HSE06 on r²SCAN geometries predicts that an In atom (bonded to 6 O; 3.23 Å from the defect) at interstitial H (charge +1; as a hydroxyl; nearest metals Ga at 2.3 Å, Ga at 2.4 Å, In at 2.6 Å, Ga at 3.0 Å and Ga at 3.0 Å) in InGaZnO4 (amorphous, quench rate = 3 K/ps) (remark: such values missed their lab check, which had only other elements; a learned potential made the glass; the sign means little, as η is near 1) has a ¹¹⁵In NMR quadrupolar coupling parameter C_Q of 250 MHz.